DFT results

| Formula | Space group | Functional | Calculated E_gap [eV] |
|---|---|---|---|
| Au3PS3 | R3c | PBE+D3 | 1.50 |